Calculated properties

adsorbed O atom on the Cu(111) surface, most favorable site, 2.0 O atoms nm⁻²; RPBE on rescaled rev-vdW-DF2 geometries (remark: the same calculation in rev-vdW-DF2 missed its lab check on pure metals); adsorption energy (O taken from gaseous H2O minus H2, negative if exothermic): 0.98 eV
atomic chlorine adsorbed on the Al–Ni-terminated (110) surface of NiAl, most favorable site, 1.4 Cl atoms nm⁻²; RPBE on rescaled rev-vdW-DF2 geometries (remark: the same calculation in rev-vdW-DF2 missed its lab check on pure metals); adsorption energy (Cl taken from gaseous HCl minus ½ H2, negative if exothermic): -0.65 eV
one Ne atom on free-standing pristine monolayer 1T-PtSe2; HSE06-D3(BJ) on r2SCAN+rVV10 geometries (remark: r2SCAN+rVV10 missed its lab check on the few such cases measured); adsorption energy (in its physisorption well, negative if bound): -0.042 eV
AlMe2Cl adsorbed on hydroxylated β-Ga2O3(010), with 5.8 terminal OH and 5.8 bridging OH per nm², 0.73 intact molecules per nm²; HSE06-D3//r2SCAN+rVV10 (remark: not checked against measurements); adsorption energy (against half a free [AlMe2Cl]2 molecule): -1.33 eV
clean AlN(0001)-2×2 with Al adatoms, reaction GaH(g) → GaH* (adsorption of a growth species), 1.00 nm² cell; r2SCAN+rVV10 (remark: not checked against measurements; includes a rearrangement of the surface); adsorption energy (negative if bound): -3.14 eV
AlMe2Cl adsorbed on bare Si(111), with adatoms and rest atoms (2×2), 0.65 intact molecules per nm²; r2SCAN+rVV10 (remark: this method missed its lab check; partly dissociated, with a bond stretched by over 18%; at best metastable, as a reacted form is lower in r2SCAN+rVV10); adsorption energy (against half a free [AlMe2Cl]2 molecule): -0.82 eV
adsorbed AlCl3 on fluorinated bixbyite-phase Y2O3(111) with an F density of 9.3 nm⁻², 0.52 intact molecules per nm²; HSE06-D3//r2SCAN+rVV10 (remark: not checked against measurements; one of several forms of this termination); adsorption energy (against half a free Al2Cl6 molecule): -2.73 eV
AlMe3 adsorbed on Si0.5Ge0.5(100)-(2×1), with one H on each dimer atom, 0.82 intact molecules per nm²; rev-vdW-DF2//r2SCAN+rVV10 (remark: not checked against measurements; one random arrangement of the alloy; at best metastable, as a reacted form is lower in r2SCAN+rVV10); adsorption energy (against half a free Al2Me6 molecule): -0.07 eV
atomic S on the Si-terminated tetragonal MoSi2(112) surface, most favorable site, 1.2 S atoms nm⁻²; BEEF-vdW on rescaled rev-vdW-DF2 geometries (remark: the same calculation in rev-vdW-DF2 missed its lab check on pure metals); adsorption energy (S taken from gaseous H2S minus H2, negative if exothermic): -1.26 eV
AlCl3 on defective single-layer MoS2 (unsupported), with 1 in 16 S sites of the top S layer vacant, 0.72 intact molecules per nm²; ωB97M-V//r2SCAN+rVV10 (remark: not checked against measurements); adsorption energy (against half a free Al2Cl6 molecule): -0.23 eV
AlMe2Cl adsorbed on hydroxylated monoclinic HfO2(-111), with 2.3 terminal OH and 2.3 bridging OH per nm², 0.76 intact molecules per nm²; r2SCAN+rVV10 (remark: not checked against measurements); adsorption energy (against half a free [AlMe2Cl]2 molecule): -1.73 eV
(2×2) reconstruction of clean GaAs(111)A, reaction GaCH3(g) → GaCH3* (adsorption of a growth species), periodic surface cell, 1.66 nm²; rev-vdW-DF2//r2SCAN+rVV10 (remark: not checked against measurements); adsorption energy (negative if bound): -0.44 eV
AlMe3 adsorbed on bare amorphous Al2O3, 0.90 intact molecules per nm²; r2SCAN+rVV10 (remark: not checked against measurements; one small patch, and a learned potential made the glass; at best metastable, as a reacted form is lower in r2SCAN+rVV10); adsorption energy (against half a free Al2Me6 molecule): -2.05 eV
GaN(0001) 2×2 (N adatoms, H-covered), reaction InCH3(g) → InCH3* (adsorption of a growth species), periodic surface cell, 1.05 nm²; HSE06-D3(BJ)//r2SCAN+rVV10 (remark: not checked against measurements; a bond of the slab itself opens); adsorption energy (negative if bound): -2.10 eV
atomic H on the Ni-terminated δ-Ni2Si(100) surface, axes b < a < c, 1.9 H atoms/nm², most stable site; r2SCAN+rVV10 on rescaled rev-vdW-DF2 geometries (remark: the same calculation in rev-vdW-DF2 missed its lab check on pure metals; the clean slab may be magnetic); adsorption energy (H taken from gaseous ½ H2, negative if exothermic): -0.40 eV
AlMe3 adsorbed on Ge(100)-(2×1), with one SH and one H on each dimer, and every SH on the same side of the row, 0.78 intact molecules per nm²; rev-vdW-DF2//r2SCAN+rVV10 (remark: not checked against measurements; at best metastable, as a reacted form is lower in r2SCAN+rVV10); adsorption energy (against half a free Al2Me6 molecule): -0.25 eV
AlMe2Cl adsorbed on hydroxylated anatase TiO2(001), with 4.7 terminal OH per nm², 0.78 intact molecules per nm²; r2SCAN+rVV10 (remark: not checked against measurements; the real surface's reconstruction is left out; at best metastable, as a reacted form is lower in r2SCAN+rVV10); adsorption energy (against half a free [AlMe2Cl]2 molecule): -0.95 eV
system of one H2O molecule and an unsupported graphene layer with a naphthalene-like C10 unit cut out and each of the 8 rim atoms functionalized with one H; rev-vdW-DF2 on r2SCAN+rVV10 geometries (remark: r2SCAN+rVV10 missed its lab check on the few such cases measured); adsorption energy (in its physisorption well, negative if bound): -0.310 eV
trimethylaluminum (TMA) adsorbed on clean Ru(0001), 0.99 intact molecules per nm²; vdW-DF2 (remark: the same calculation in r2SCAN+rVV10 missed its lab check; at best metastable, as a reacted form is lower in r2SCAN+rVV10); adsorption energy (against half a free Al2Me6 molecule): -0.68 eV
BH3 on a β-Si3N4(0001) substrate with NH2 and NH areal densities of 6.0 and 6.0 nm⁻², respectively, 0.67 intact molecules per nm²; r2SCAN+rVV10 (remark: not checked against measurements); adsorption energy (against half a free B2H6 molecule): -0.69 eV
N adsorbed on Al-terminated Al3Ta(110), most favorable site, 1.4 N atoms nm⁻²; r2SCAN+rVV10 on rescaled rev-vdW-DF2 geometries (remark: the same calculation in rev-vdW-DF2 missed its lab check on pure metals); adsorption energy (N taken from gaseous NH3 minus 3/2 H2, negative if exothermic): 0.12 eV
atomic N on the stepped Ir(211) surface, 1.4 N atoms/nm², most stable site; BEEF-vdW on rescaled rev-vdW-DF2 geometries (remark: the same calculation in rev-vdW-DF2 missed its lab check on pure metals); adsorption energy (N taken from gaseous NH3 minus 3/2 H2, negative if exothermic): 0.34 eV
one Ne atom on free-standing pristine monolayer 1T-HfS2; HSE06-D3(BJ) on r2SCAN+rVV10 geometries (remark: r2SCAN+rVV10 missed its lab check on the few such cases measured); adsorption energy (in its physisorption well, negative if bound): -0.039 eV
AlCl3 adsorbed on amorphous SiO2 with 4.1 F per nm², coverage 0.69 per nm², intact; r2SCAN+rVV10 (remark: not checked against measurements; one small patch, and a learned potential made the glass; the surface is metastable, as it has a lower form); adsorption energy (against half a free Al2Cl6 molecule): -0.18 eV